According to DFT (r2SCAN), Al2W3N6 (Cm) has a volume of 10 Å³ per atom.

At the DFT (r2SCAN) level, tetragonal Lu4Bi2Mg5Ge5O24 (I-42d) shows a volume of 12 Å³ per atom.

At the DFT (r2SCAN) level, orthorhombic LiNiVO4 (Imma) shows a volume of 10 Å³ per atom.

According to r²SCAN+U+rVV10, triclinic CaPbBi2Mn4Al2O16 (P1) has a volume of 12 Å³ per atom.